Simulation summary

Within LDA+U, KVS2O8 (C2/m) is found to have a calculated bandgap of 1.9 eV.